DFT results

At the LDA level, Si3Ge5 (No. 160) shows a theoretical smallest direct gap of 0.416 eV.
At the MS-PBEl level, YIn3Ge4O14 (No. 166) shows a theoretical smallest direct gap of 2.247 eV.
At the HSE06 level, KNbS3 (Amm2) shows a theoretical smallest direct gap of 1.675 eV.
At the rev-vdW-DF2 level, BiNS2F6 (No. 65) (shear strain of +2.25% between the [100] and [010] directions) shows a theoretical smallest direct gap of 1.436 eV.